DFT results

zinc-blende aluminum phosphide, (110) slab, 11.6 Å thick film
functional: DFT (PBE)
remark: doubtful: it includes the strain energy of another functional's geometry
E_surf: 0.90 J m-2